First-principles data

Task: estimate the DFT (PBEsol) result for neutral Ti(i) in TiZrPb2O6 [Pm, #6] (30 atoms per supercell) (remark: doubtful: the moment doesn't fit the electron count, so bands are partly filled on this k-mesh).
Answer: total magnetic moment per cell 1.5 μ_B and largest on-site spin moment 0.446 μ_B

Q: What does HSE03 give for In(Si) (site 3 of 3) in HfSiC2 [P3m1, #156] (1 out of 9) (remark: doubtful)?
A: The total magnetic moment per cell is 0.000 μ_B and the largest on-site spin moment is 0.000 μ_B.

Task: estimate the r2SCAN meta-GGA result for neutral v(Ge) in GeSi2O6 [C2, #5] (36 atoms per supercell).
Answer: total magnetic moment per cell 4 μ_B and largest on-site spin moment 0.689 μ_B

Q: What does PBEsol+U give for P(O) (site 2 of 4) in Ti2SrBaO6 [P4mm, #99] (1 out of 24)?
A: The total magnetic moment per cell is 1 μ_B and the largest on-site spin moment is 0.621 μ_B.

Task: estimate the DFT-LDA result for P(Si) (site 2 of 3) in 6H-SiC [P6_3mc, #186] (1 out of 24) (remark: doubtful).
Answer: total magnetic moment per cell 0.006 μ_B and largest on-site spin moment 0.000 μ_B

Q: What does DFT-LDA give for neutral v(Sc) (site 2 of 2) in AlSc3N4 [C2/m, #12] (32 atoms per supercell) (remark: doubtful)?
A: The total magnetic moment per cell is 0.194 μ_B and the largest on-site spin moment is 0.108 μ_B.

Task: estimate the DFT (PBEsol) result for In(Cd) in CdTe [P3m1, #156] (1 out of 18) (remark: doubtful).
Answer: total magnetic moment per cell 0.241 μ_B and largest on-site spin moment 0.048 μ_B

Task: estimate the DFT (PBE) result for Se substituting for Br (3-fold site) in Y2CdP2Br2 [R3m] (12.5% Se) (remark: doubtful: the moment doesn't fit the electron count, so bands are partly filled on this k-mesh).
Answer: total magnetic moment per cell 0.728 μ_B and largest on-site spin moment 0.076 μ_B

Task: estimate the PBE+D3 result for a neutral P interstitial in Na2PS3 [C2/m] (36-atom cell).
Answer: total magnetic moment per cell 1 μ_B and largest on-site spin moment 0.602 μ_B

Q: What does rev-vdW-DF2 give for Nb(Mo) (site 2 of 4) in MoSeTe [P3m1, #156] (8.33% Nb doping) (remark: doubtful)?
A: The total magnetic moment per cell is 0.301 μ_B and the largest on-site spin moment is 0.083 μ_B.

Q: What does DFT (PBEsol) give for neutral v(I) in Ca2NI [R-3m, #166] (28 atoms per supercell)?
A: The total magnetic moment per cell is 1 μ_B and the largest on-site spin moment is 0.012 μ_B.

Task: estimate the r2SCAN meta-GGA result for Ga(Ni) in NiNa2O2 [C2/m, #12] (1 out of 7).
Answer: total magnetic moment per cell 1 μ_B and largest on-site spin moment 0.509 μ_B

Q: What does PBE+D3(BJ) give for neutral v(Cl) (site 2 of 2) in RbCsO6Cl2 [R3m, #160] (30 atoms per supercell)?
A: The total magnetic moment per cell is 1 μ_B and the largest on-site spin moment is 0.382 μ_B.

Q: What does DFT (PBEsol) give for neutral v(Cr) (4-fold site) in Cr3LiO8 [Pnnm, #58] (48 atoms per supercell) (remark: not the ground state)?
A: The total magnetic moment per cell is 6 μ_B and the largest on-site spin moment is 2.031 μ_B.

Task: estimate the HSE06+D3(BJ) result for P(C) (site 6 of 6) in TiSiC2 [P3m1, #156] (1 out of 24) (remark: doubtful).
Answer: total magnetic moment per cell 0.500 μ_B and largest on-site spin moment 0.088 μ_B

Q: What does DFT (PBEsol) give for a neutral Ga-on-N antisite (next to 3 Al and 1 Ga) in GaAlN2 [P3m1] (36-atom cell)?
A: The total magnetic moment per cell is 2 μ_B and the largest on-site spin moment is 0.234 μ_B.

Task: estimate the rev-vdW-DF2 result for neutral v(O) in brucite-type H2NiO2 (45 atoms per supercell).
Answer: total magnetic moment per cell 18 μ_B and largest on-site spin moment 1.596 μ_B

Task: estimate the BLYP result for Co(Ni) (next to 2 Ag and 10 Ni) in AgNi7 [Fm-3m, #225] (3.57% Co doping) (remark: doubtful).
Answer: total magnetic moment per cell 16.46 μ_B

Q: What does PBE+D3 give for neutral Ga(P) in AlGa3PAs3 [Pm, #6] (32 atoms per supercell) (remark: doubtful)?
A: The total magnetic moment per cell is 0.271 μ_B and the largest on-site spin moment is 0.033 μ_B.

Task: estimate the DFT (PBEsol) result for C(N) (site 2 of 6) in AlScN2 [P3m1, #156] (1 out of 18).
Answer: total magnetic moment per cell 1 μ_B and largest on-site spin moment 0.334 μ_B

Q: What does r2SCAN meta-GGA give for a neutral Al vacancy in In3Al2P5 [Imm2] (30-atom cell)?
A: The total magnetic moment per cell is 1.096 μ_B and the largest on-site spin moment is 0.201 μ_B.

Task: estimate the DFT (PBE) result for Te(Br) in LiBr [I4/mmm, #139] (doped at 1 in 16, biaxially strained by +2% in the (001) plane).
Answer: total magnetic moment per cell 1 μ_B and largest on-site spin moment 0.305 μ_B

Q: What does DFT (PBEsol) give for neutral v(Sc) in cubic ScN (32 atoms per supercell) (remark: doubtful: the moment doesn't fit the electron count, so bands are partly filled on this k-mesh)?
A: The total magnetic moment per cell is 0.892 μ_B and the largest on-site spin moment is 0.093 μ_B.

Task: estimate the DFT (PBEsol) result for Sb(Se) in Mn2SSe [R-3m, #166] (1 out of 7) (remark: doubtful).
Answer: total magnetic moment per cell 0.088 μ_B and largest on-site spin moment 3.884 μ_B